Simulation summary

Ba2PtCuSb2 (P-6m2), -3% biaxial strain in the (0001) plane by DFT (LDA) → density of states within about 0.2 eV of the Fermi energy 0.351 states/eV per atom
lanthanum diarsenide (LaAs₂) (Cmmm, no. 65) by DFT (r2SCAN) → density of states within about 0.2 eV of the Fermi energy 0.311 states/eV per atom
dititanium trisulfide (Ti₂S₃) (R3̄, no. 148), +3% uniaxial strain along [11-20] by GFN1-xTB (tight binding) → density of states within about 0.2 eV of the Fermi energy 3.969 states/eV per atom, ΔE vs. the undeformed cell 4.279 meV atom⁻¹, longitudinal stress in uniaxial tension (+) or compression (−) 2.667 GPa
Ni3Al (Cmmm) by BEEF-vdW → density of states within about 0.2 eV of the Fermi energy 0.942 states/eV per atom, polycrystalline shear modulus in the Voigt-Reuss-Hill approximation 60.36 GPa, isotropic Young's modulus in the Voigt–Reuss–Hill (VRH) scheme 162.0 GPa, energy relative to the Pm3̄m phase 63.81 meV atom⁻¹, Hill-averaged Poisson ratio 0.342, longitudinal sound speed in the polycrystalline material 5.866 km s⁻¹ [observed: Ni3Al (L1_2, Pm-3m): shear modulus = 77.8 GPa, Young's modulus = 203.1 GPa; Ni3Al (γ', Pm-3m): Poisson's ratio = 0.308 (polycrystalline average)]
TaW2 (Fd-3m) by rMS-RPBEl → density of states within about 0.2 eV of the Fermi energy 0.893 states/eV per atom
Nb₄CrMoB₄ (P4/m, no. 83) by DFT-PBEsol → density of states within about 0.2 eV of the Fermi energy 0.334 states/eV per atom
Ti₂IrAl₃ (Cmmm, no. 65) by DFT (r2SCAN) → density of states within about 0.2 eV of the Fermi energy 0.612 states/eV per atom
Zr₂FeIr₂CoAl₂ (P4̄m2, no. 115), +0.5% uniaxial strain along [001] by DFT-PBEsol → density of states within about 0.2 eV of the Fermi energy 0.327 states/eV per atom, spin polarisation in the vicinity of the Fermi level -5.65 %, maximum atom-resolved spin moment 0.953 Bohr magnetons, ΔE vs. the undeformed cell 0.163 meV atom⁻¹, longitudinal stress in uniaxial tension (+) or compression (−) 0.811 GPa